Formula & Symmetry & Theory & Magnetic moment [μB per atom] \\
\hline
TaFe2 & P63/mmc & r2SCAN meta-GGA & 1.44 \\